First-principles data

Calculations on a neutral Se vacancy defect (v_Se) in BaAl2Se2Te2 (space group Cccm) (28-atom supercell) with HSE06 yield a theoretical widest gap near the Fermi level of 2.043 eV and a theoretical gap between filled and empty levels of 2.043 eV.
With PBEsol, we obtain for CaCuAuSiSe4 (space group C2) a volume of 23 Å³ per atom.
With HSE06, we obtain for the Si2CSn (100) surface (space group Fmm2) (thickness t = 16.5 Å) an ionization energy of 5.0 eV.
With PBEsol, we obtain for ordered Hf1.5Zr0.5Al (space group P-3m1) a bulk modulus of 117 GPa.
With TM, we obtain for the NiBiSe (001) surface (space group P213) (thickness t = 12.3 Å) a work function of 4.3 eV.
Calculations on Rh2Pd13 (space group P-1) with HISS yield a density of states within about 0.4 eV of the Fermi level of 0.472 states/eV per atom and a spin polarisation near the Fermi level of -67.31 %.
Calculations on an In substitutional on Mn (In_Mn) in a sheet of HMnCl3 (1-in-6 replacement) with r2SCAN (remark: not the ground state; doubtful) yield an ionization energy of 5.6 eV.
With rVV10, we obtain for a sheet of P2S3 (space group Pmn21) (4-layer) an electron effective mass of 1.47 electron masses.